Formula; Space group; Case; Method; Remark; Result
In3LaY2Ga3; Amm2; -; BEEF-vdW; -; formation enthalpy -0.49 eV atom⁻¹
SrAu4ZnIn; No. 119; (100) surface, t_film = 3.5 Å; HISS; doubtful; E_vac − E_F 4.83 eV